Calculated properties

| compound | space group | method | E$_f$ [eV atom⁻¹] |
|---|---|---|---|
| BaO$_{17}$Si$_5$Y$_4$ | P2$_1$/m | r2SCAN | -3.47 |
| Cu5AlSi2 | Pbam | r2SCAN | -0.04 |
| Cu$_4$Ni$_2$Y$_3$ | C2/m | r2SCAN | -0.26 |
| C13H12N2O4S2 | P-1 | r2SCAN+rVV10 | -0.15 |
| Ga$_2$Ni$_3$PtSc$_2$ | P3m1 | r2SCAN | -0.71 |
| Mo$_2$Nb$_4$Ti$_3$ | C2/m | r2SCAN | -0.01 |
| ZrTiPt | Imma | r2SCAN | -0.84 |
| Pr$_2$S$_5$Th | Pnma | r2SCAN | -2.38 |
| CuGaNbZn | Pmmm | r2SCAN | -0.23 |
| Pt$_5$Rh$_4$Ru | P4/mmm | r2SCAN | -0.01 |
| La3Pd4Ga2 | C2/m | r2SCAN | -0.87 |
| tondiite Cl$_2$Cu$_3$H$_6$MgO$_6$ | - | r2SCAN | -1.20 |